Simulation summary

r2SCAN meta-GGA gives intermetallic Hf₂V₃Re(202̄1) surface [P6₃/mmc, hexagonal] a γ_surf of 2.76 J m-2.
r2SCAN meta-GGA gives the (311) surface of Ta2Os4IrGeB2 [P4/mbm] a γ_surf of 2.70 J m-2.
r2SCAN meta-GGA predicts that MgAl₄SiAs₆(110) surface [I4̄2d, tetragonal] has a γ_surf of 0.80 J m-2.
r2SCAN meta-GGA predicts that intermetallic ScFeOs₂Al₂(101̄2) surface [P3̄m1, trigonal] has a γ_surf of 2.09 J m-2.
r2SCAN meta-GGA predicts that the (043) surface plane of thallium magnesium cadmium telluride Tl₂Mg₁₁Cd₄Te₁₆ [Cm, monoclinic] has a γ_surf of 0.29 J m-2.
r2SCAN meta-GGA predicts that the (20-21) surface of AgAu3Sc4O8 [P63/mmc] has a γ_surf of 1.21 J m-2.
r2SCAN+U gives the (111) surface plane of nickel cobalt oxide Ni₉Co₂O₁₂ [C2/m, monoclinic] a γ_surf of 1.81 J m-2.
r2SCAN meta-GGA predicts that the (023) surface of La4Cu2Te3 [Cmc21] has a γ_surf of 0.79 J m-2.
r2SCAN+rVV10 gives Sn₃Sb₂SeI₄(112̄0) surface [R3m, rhombohedral] a γ_surf of 0.32 J m-2.
DFT (PBEsol) predicts that the (112̄2) surface plane of scandium titanium germanide Sc₃Ti₂Ge₃ [P6₃/mcm, hexagonal] has a γ_surf of 1.77 J m-2.
r2SCAN+rVV10 gives the (100) surface plane of (SF₆)(F₂) [P1̄, triclinic] a γ_surf of 0.10 J m-2.
r2SCAN meta-GGA gives the (100) surface of MgInAlSiO6 [P21] a γ_surf of 1.28 J m-2.